Calculated properties

amorphous Ga2O3, O atom (bonded to 3 Ga; 3.18 Å from the defect) at interstitial H (charge +1; as a hydroxyl; nearest metals Ga at 2.4 Å, Ga at 2.6 Å, Ga at 2.6 Å, Ga at 3.1 Å and Ga at 3.4 Å); HSE06 on r2SCAN geometries (remark: such values missed their lab check; a learned potential made the glass; includes a lasting rearrangement of the glass); C_Q(¹⁷O): 5.38 MHz
amorphous InGaZnO4, O atom (bonded to 1 Ga and 2 Zn; to 1 In, 1 Ga and 2 Zn without the defect; 3.21 Å from the defect) at an O vacancy holding one H (charge -1; as H on metal; the missing O was bonded to 3 In and 1 Zn; nearest metals Zn at 1.5 Å, Zn at 1.7 Å, Zn at 1.8 Å, Zn at 2.4 Å and Zn at 3.2 Å); r²SCAN (remark: such values missed their lab check; a learned potential made the glass; metals trap two of the electrons, and in HSE06 such forms are almost never as stable as charge +1; includes a lasting rearrangement of the glass); C_Q(¹⁷O): -4.06 MHz; quadrupolar asymmetry: 0.62
amorphous In-Ga-Zn-O (In:Ga:Zn = 1:1:2), O atom (bonded to 1 Ga and 3 Zn at 1.86 to 2.09 Å), quenched sample no. 6, free of defects; r2SCAN with semicore states (remark: such values missed their lab check; a learned potential made the glass); C_Q(¹⁷O): -1.60 MHz
a-GaZnO (Ga:Zn = 1:2), O atom (bonded to 4 Zn; 3.17 Å from the defect) at an O vacancy (charge +2; the missing O was bonded to 1 Ga and 3 Zn; nearest metals Ga at 2.1 Å, Zn at 2.2 Å, Zn at 2.4 Å, Zn at 3.1 Å and Zn at 3.1 Å); r²SCAN (remark: such values missed their lab check; a learned potential made the glass); C_Q(¹⁷O): 2.09 MHz; quadrupolar asymmetry: 0.34
a-InGaO (In:Ga = 1:1), O atom (bonded to 1 In and 2 Ga; 2.55 Å from the defect) at interstitial H (charge -1; as H on metal; nearest metals In at 1.9 Å, In at 2.0 Å, Ga at 2.6 Å, In at 2.9 Å and Ga at 3.4 Å); LAK on r2SCAN geometries (remark: such values missed their lab check; a learned potential made the glass; usually not the lowest form at this charge; includes a lasting rearrangement of the glass); C_Q(¹⁷O): 5.28 MHz
amorphous In-Ga-Zn-O (In:Ga:Zn = 10:1:1), O atom (bonded to 4 In; 2.75 Å from the defect) at interstitial H (charge -1; as a hydroxyl; nearest metals Ga at 2.4 Å, In at 2.8 Å, In at 3.0 Å, In at 3.1 Å and In at 3.1 Å); r²SCAN (remark: such values missed their lab check; a learned potential made the glass; metals trap two of the electrons, and in HSE06 such forms are almost never as stable as charge +1; includes a lasting rearrangement of the glass; the sign means little, as η is near 1); C_Q(¹⁷O): -2.02 MHz; quadrupolar asymmetry: 0.92
amorphous In-Ga-Zn-O (In:Ga:Zn = 2:1:1), O atom (bonded to 2 In and 2 Zn; 3.91 Å from the defect) at an O vacancy holding one H (charge +1; as H on metal; the missing O was bonded to 2 In and 1 Ga; nearest metals In at 2.1 Å, In at 2.4 Å, Zn at 2.6 Å, Ga at 2.7 Å and Zn at 3.1 Å); r²SCAN (remark: such values missed their lab check; a learned potential made the glass); C_Q(¹⁷O): -3.84 MHz; quadrupolar asymmetry: 0.84
amorphous In-Ga-Zn oxide (In:Ga:Zn = 5:1:6), O atom (bonded to 1 In and 3 Zn at 2.02 to 2.16 Å), defect-free, quenched sample 4; r²SCAN (remark: such values missed their lab check; a learned potential made the glass); C_Q(¹⁷O): 3.39 MHz; quadrupolar asymmetry: 0.62
amorphous In-Ga-Zn-O (In:Ga:Zn = 4:2:3), O atom (bonded to 2 In and 2 Zn; 3.64 Å from the defect) at interstitial H (charge +1; as a hydroxyl; nearest metals Zn at 2.5 Å, In at 2.6 Å, Ga at 2.6 Å, In at 3.3 Å and Ga at 3.4 Å); HSE06 on r2SCAN geometries (remark: such values missed their lab check; a learned potential made the glass; includes a lasting rearrangement of the glass); C_Q(¹⁷O): -2.84 MHz
amorphous In-Ga-Zn oxide (In:Ga:Zn = 2:2:1), O atom (bonded to 3 In; to 2 In and 1 Zn without the defect; 3.79 Å from the defect) at interstitial H (charge -1; as a hydroxyl; nearest metals Ga at 2.4 Å, Zn at 2.4 Å, Ga at 2.6 Å, In at 2.8 Å and Zn at 2.9 Å); r²SCAN (remark: such values missed their lab check; a learned potential made the glass; it may ionize in a larger cell; metals trap two of the electrons, and in HSE06 such forms are almost never as stable as charge +1); C_Q(¹⁷O): 4.86 MHz; quadrupolar asymmetry: 0.41
a-InZnO (In:Zn = 1:2), O atom (bonded to 1 In and 3 Zn at 1.94 to 2.10 Å), quenched sample no. 2, free of defects; HSE06 on r2SCAN geometries (remark: such values missed their lab check; a learned potential made the glass); C_Q(¹⁷O): 2.19 MHz
amorphous In-Ga-Zn-O (In:Ga:Zn = 1:2:1), O atom (bonded to 3 Ga at 1.85 to 1.91 Å), quenched sample no. 1, free of defects; r²SCAN (remark: such values missed their lab check; a learned potential made the glass); C_Q(¹⁷O): 4.42 MHz; quadrupolar asymmetry: 0.61